compound & space group & case & theory & calculated energy gap [eV] \\
\hline
La$_{2}$PBr$_{2}$ & P$\bar{3}$m1 & - & N12-SX & 0.00 \\
InScO$_{3}$ & Pmn2$_{1}$ & constrained to the YScO$_{3}$ lattice & r²SCANh & 3.35 \\